Q: What does r2SCAN+rVV10 give for the etch step (*O)3SiF + HCl(g) + NH3(g) → (*O)2SiClF + *OH + NH3(g) (HCl breaking the Si-O back bond, with NH3 as the proton's relay) on a-SiO2 (4.1 OH/nm²) (reacting Si: initial d(Si-F) = 1.58 Å, d(Si-O) = 1.60, 1.61, 1.63 Å, 1.63 Å bond broken, 1.45 nm² supercell) (remark: a proton is already shared or passed in the adsorbed state; one patch of a glass that a learned potential made; one site of one small amorphous model; the reference surface relaxed to a lower form; the surface is metastable, as it has a lower form)?
A: The zero-point correction to the co-adsorption energy of both molecules before reaction is 0.25 eV.